First-principles data

wurtzite GaN, (0001) in-plane biaxial strain of +1.5% by PBEsol (remark: doubtful) -> mean in-plane stress σ$_{∥}$ (positive = tensile) 5.766 GPa
cubic ZnS, biaxially strained by +3% in the (001) plane, cell otherwise fixed by LDA (remark: doubtful) -> mean in-plane stress σ$_{∥}$ (positive = tensile) 4.887 GPa
ZnTe (space group F-43m), +1% biaxial strain in the (001) plane by PBEsol (remark: doubtful) -> mean in-plane stress σ$_{∥}$ (positive = tensile) 0.533 GPa
tetragonal PbTiO$_{3}$, (001) in-plane biaxial strain of +2% by PBEsol (remark: doubtful) -> mean in-plane stress σ$_{∥}$ (positive = tensile) 3.284 GPa